Simulation summary

LuMgF5 in C2/c, monoclinic by r2SCAN => high-frequency dielectric constant ε_∞ 2.07, lowest zone-center optical phonon frequency 60 cm^-1, ω_max(Γ) with LO–TO splitting 651 cm^-1
TaO2I in Imm2 by r2SCAN => high-frequency dielectric constant ε_∞ 5.98
BaSrNCl in P21/m by PBEsol => high-frequency dielectric constant ε_∞ 5.11, lowest zone-center optical phonon frequency 71 cm^-1, ω_max(Γ) with LO–TO splitting 425 cm^-1, combined spectral width of the hyperbolic regions 291 cm^-1
RbAu3Se2 in P-3m1, trigonal by r2SCAN => high-frequency dielectric constant ε_∞ 6.58